| formula | symmetry | system | functional | calculated widest DOS gap near the Fermi level E<sub>F</sub> [eV] | calculated HOMO-LUMO gap [eV] |
|---|---|---|---|---|---|
| Mg4Sn3Ge3O16 | P3m1 | neutral O vacancy (next to 3 Ge and 1 Mg), 26-atom cell | evGW0@r2SCAN | 4.338 | 4.338 |
| thortveitite-type Sc<sub>2</sub>Ge<sub>2</sub>O<sub>7</sub> | - | Lu-for-Sc substitution, 1 in 8 | DFT-PBEsol | 4.223 | 4.223 |